At the LDA level, MnPtAgGe [F-43m] shows a magnetic moment of 0.99 μB/atom. According to LDA, a sheet of Bi2Sc2SeTe5 has a calculated lowest direct bandgap of 1.034 eV. According to r²SCAN, N8 Nb4 Ta3 Zr1 [P3m1] (at 12 GPa) has an electronic DOS in a window of about ±0.4 eV centered on the Fermi energy of 0.209 states/eV per atom. At the PET-OMat-S (machine-learned potential) level, Mo1 Si4 Ta1 Ti2 [Pmm2] shows a wavenumber of the lowest-lying optical phonon at the Brillouin zone centre (negative if imaginary) of 109.9 1/cm.